First-principles data

According to rev-vdW-DF2, the elementary step cyclo[CH(CH₃)CH₂CH₂CH₂CH₂]* → cyclo[C(CH₃)CH₂CH₂CH₂CH₂]* + H* on the Ru(0001) surface (remark: not checked against measurements) has a surface reaction energy ΔE, each adsorbate in its own cell of 0.01 eV.
According to optB88-vdW//rev-vdW-DF2, the reaction Mo(CH2CHCH2)Cp(CO)* → Mo(CH2CHCH2)(CO)* + (Cp)* on Mo(110) (remark: this method puts whole depositions too far uphill) has a surface reaction energy ΔE, each adsorbate in its own cell of -0.36 eV.
At the rev-vdW-DF2 level, the reaction Ta(N(CH3)2)2* + H* → Ta(N(CH3)2)* + HN(CH3)2* on Si-terminated TaSi2(10-12) (remark: this method puts whole depositions too far uphill) shows a surface reaction energy ΔE, each adsorbate in its own cell of 0.39 eV.
At the r²SCAN+rVV10//rev-vdW-DF2 level, the decomposition of surface-bound COOH to surface-bound CO and OH on silicon-terminated tetragonal MoSi₂(112) (remark: not checked against measurements) shows a surface reaction energy ΔE, each adsorbate in its own cell of -0.73 eV.
According to HSE06-D3(BJ)//r²SCAN+rVV10, the reaction N-H* + SiH2I2 → N-SiH2I* + HI on NH₂/NH-terminated amorphous Si₃N₄ (4.3 NH₂/nm², 4.3 NH/nm²) (1.16 nm² supercell) (remark: not checked against measurements; its edge-sharing tetrahedra may be unusually reactive; one patch of a glass that a learned potential made; the adsorbed by-product has given its proton to another atom; the slab has a lower form) has a ΔE_rxn (separated reactants → adsorbed products) of -1.85 eV and a by-product desorption energy of 1.42 eV.
According to rev-vdW-DF2//r²SCAN+rVV10, the reaction Mo(CO)6 → Mo(CO)5* + CO* at a full inhibitor layer of 2,2,6,6-tetramethyl-3,5-heptanedione (enol) (bound by Hthd → C11H19O2* + ½ H2; 1.3 per nm²), less one molecule per cell, on clean tungsten (110) surface (1.48 nm² supercell) (remark: not checked against measurements) has a ΔE_rxn (separated reactants → adsorbed products) of -5.18 eV.
At the optB88-vdW//r²SCAN+rVV10 level, the reaction OH* + BuCCH → C6H9* + H2O (BuCCH = 1-hexyne) on methylated a-SiO₂ representing SiOCH, with surface densities of 2.8 nm⁻² for Si-CH₃ and 1.4 nm⁻² for OH (1.45 nm² supercell) (remark: not checked against measurements; one patch of a glass that a learned potential made; the slab may have a lower form) shows a ΔE_rxn (separated reactants → adsorbed products) of -0.17 eV, an energy of the separated products relative to the separated reactants of 0.08 eV and a by-product desorption energy of 0.24 eV.
According to RPBE//rev-vdW-DF2, the reaction AlCl* → Al* + Cl* on Al-terminated θ-CuAl2(001) (remark: this method puts whole depositions too far uphill) has a surface reaction energy ΔE, each adsorbate in its own cell of -0.35 eV.